Simulation summary

formula	case	method	mean C–Al distance (defect C to 3 Al neighbours) [Å]	mean Li–N distance (defect Li to 3 N neighbours) [Å]
wurtzite AlN	lithium incorporated on the aluminum sublattice neighboring carbon incorporated on the nitrogen sublattice, charge -2, C3v symmetry	HSE06 at r²SCAN's lattice	1.893	1.993